α-quartz silicon dioxide [P3_221], silver incorporated on the silicon sublattice, spin-polarized, total moment 0 μB at charge state -1 and 1 μB at charge state -2
functional: hybrid DFT (HSE06)
remark: a lower electronic state was found; one vibration describes it poorly; such values missed their lab check
Huang-Rhys parameter for charge state -1, from the relaxed geometry of charge state -2: 61
effective harmonic phonon energy of the q = -1 potential energy curve in the -1/-2 configuration coordinate diagram: 15 meV
Huang-Rhys parameter for charge state -2, from the relaxed geometry of charge state -1: 80
effective harmonic phonon energy of the q = -2 potential energy curve in the -1/-2 configuration coordinate diagram: 16 meV
luminescence band width at 0 K for capture of an electron by the defect with charge -1: 0.50 eV
free-to-bound emission linewidth at 0 K (hole capture in charge state -2): 0.51 eV

W(110) surface, no adsorbates or surface termination groups, reaction W(CO)5* → W(CO)4* + CO* (further dissociation; following W(CO)6 → W(CO)5* + CO*; the grafted W is bonded to four W of the surface), 1.13 nm² simulation cell
functional: transition-state theory on RPBE//r2SCAN+rVV10
remark: not checked against measurements; this method's largest rise lies between other states
log10[k(100 °C)/s⁻¹], starting from the first state of the path: 11.4
log10[k(200 °C)/s⁻¹], starting from the first state of the path: 11.8
log10[k(300 °C)/s⁻¹], starting from the first state of the path: 12.0
log10[k(400 °C)/s⁻¹], starting from the first state of the path: 12.1

bare Cu(100), ordered monolayer of the alkyne C8H6 (R-C≡CH → RCC* + ½ H2, R = phenyl), 3.94 molecules per nm², 2 per cell
functional: rev-vdW-DF2
remark: this kind of calculation missed its lab check
d_SAM (top uncoated-surface atom to top adsorbate atom, excl. H): 5.5 Å

the reaction SiCl3OH* → SiCl3* + OH* on Si-terminated Mo3Si(110) precovered with 11.8 O per nm², 1.35 nm² cell
functional: harmonic transition-state theory on rev-vdW-DF2
remark: this method missed its lab check on clean surfaces' barriers; the surface itself rearranges; it may split as it lands; the layer has a lower arrangement that the search missed; only an estimate, as no saddle converged
log10 k_f(200 °C) in s⁻¹: -7.2
log10 k_f(300 °C) in s⁻¹: -3.6
log10 k_f(400 °C) in s⁻¹: -1.1

O vacancy with one H inside, in amorphous InSbO (cation ratio In:Sb = 5:1), Fermi energy set to the CBM, with respect to ½O2 and ½H2
functional: HSE06 (relaxed in HSE06)
remark: a learned potential made the glass; not checked against measurements
standard deviation of the formation energy over sites, charge state +1: 0.34 eV

rutile cell of 16 TiO2 formula units in which 1 In and 1 Ta occupy Ti sites, most stable configuration found, fully relaxed cell, monoclinic Cm, parent rutile axes with a ≤ b, monodomain, constant strain, T = 0 K
functional: DFT (LDA)
remark: the same calculation in r2SCAN+rVV10 missed its lab check; the rutile cell can't hold a distortion that may lower it; functionals disagree on how polar it is; the cell is polar, so this may be a frozen ferroelectric's response; undoped rutile TiO2 comes out much too soft
mean static relative permittivity: 492
static κ along the a axis: 228
static dielectric tensor component ε_bb: 228
static permittivity ε_c: 1020

AlN (aluminum nitride), pair made of yttrium incorporated on the aluminum sublattice and calcium incorporated on the aluminum sublattice, charge +1, spin 1, about Cs symmetry, nucleus: Ca with 5 N at 2.19 to 2.69 Å, part of the defect, 2.21 Å from the atom with the most spin
functional: PBEsol on HSE06 geometries
remark: the isotropic part lacks core polarization
⁴³Ca Fermi-contact hyperfine constant: 1.47 MHz
anisotropic ⁴³Ca hyperfine constant b (A∥ = a + 2b): -3.45 MHz

hydroxyl-covered (0001) face of alpha-Al2O3 bearing 15.3 bridged OH groups per square nanometre, C atom (in C4H10AlO4; bonded to H, O and 2 C) of the adsorbed product of the step O-AlMe(OiPr)* + O3 → O-Al(OiPr)(OOOMe)* (earlier: AlMe2(OiPr) monomer binds at O-H and loses Me as CH4), surface coverage 0.73 nm⁻²
functional: r2SCAN ΔSCF on r2SCAN+rVV10 geometries
remark: not checked against measurements; the product may have lower forms
C 1s core-level shift with respect to C bound to H, O and 2 C in gas-phase dimethylaluminum isopropoxide: -1.72 eV
initial-state part of the C 1s shift (relative to C bonded to H, O and 2 C in gaseous AlMe2(OiPr)): -0.95 eV
final-state (screening) contribution to the C 1s core-level binding-energy shift relative to C bonded to H, O and 2 C in gaseous AlMe2(OiPr): -0.77 eV

amorphous ZrSiO4, one Ne atom
functional: r2SCAN on r2SCAN+rVV10 geometries
remark: not checked against measurements; a learned potential made the glass
solution energy at the most stable site (relative to the free gas, negative if bound, median of 5 cells): 0.04 eV

Si3≡Si• center with its central Si replaced by B near the interface between HfSiO4 and Si(001), 0.6 Å into the silicon from its lower (001) interface with HfSiO4 (interface 2)
functional: hybrid DFT (HSE06)
remark: one site in one model; not checked against measurements
passivation reaction energy (negative if exothermic) exchanging atoms with α-rhombohedral B and Si (Fermi level at mid-gap of Si): 0.45 eV

inward migration of F at Si-terminated C49-TiSi2(021), axes a < c < b, 1.2 F atoms/nm², from its most stable site up to 2.37 Å deep to that 2.37 to 4.73 Å deep
functional: RPBE on rescaled rev-vdW-DF2 geometries
remark: not checked against measurements; the real surface would probably be partly covered by its own adatoms; a host atom moved far off its site; metastable, as a structure with a displaced host atom lies lower; a lower route may have been missed
overall barrier height excluding zero-point energy: 1.02 eV

surface formed by adsorbing HCl on bare rutile GeO2(110) at an areal density of 3.7 nm⁻², in-plane supercell area: 1.07 nm2
functional: r2SCAN+rVV10
remark: sensitive to the slab's thickness
no. of broken back bonds (whole cell): 0